1. low-density amorphous structure of InGaZnO4 at 4.75 grams per cubic centimetre, In atom (bonded to 5 O; 3.65 Å from the defect) at interstitial H (charge -1; as a hydroxyl; nearest metals Ga at 2.4 Å, Ga at 2.5 Å, Zn at 2.5 Å, Zn at 3.2 Å and In at 3.4 Å): HSE06 on r2SCAN geometries (remark: such values missed their lab check, which had only other elements; a learned potential made the glass; metals trap two of the electrons, and in HSE06 such forms are almost never as stable as charge +1; includes a lasting rearrangement of the glass; the sign means little, as η is near 1) ¹¹⁵In C_Q 277 MHz